Calculated properties

InGaZnO4 in a low-density amorphous state at 5.24 g/cm³, O atom (bonded to 1 In, 1 Ga and 1 Zn; 3.04 Å from the defect) at an O vacancy (charge 0; the missing O was bonded to 2 Ga and 2 Zn; nearest metals Ga at 1.5 Å, Ga at 1.6 Å, Zn at 2.5 Å, Zn at 3.3 Å and Zn at 3.6 Å) | LAK on r²SCAN geometries (remark: such values missed their lab check; a learned potential made the glass) | electric quadrupole coupling constant C_Q of the O-17 nucleus: -4.18 MHz